r2SCAN+rVV10 predicts that one Ag atom on free-standing pristine monolayer GaS (where it lands, in a periodic sheet of 64 atoms) has a HOMO energy relative to the vacuum level on the atom's side of -4.28 eV and a bottom empty electronic level, measured from the vacuum level on the side where the atom sits of -3.74 eV.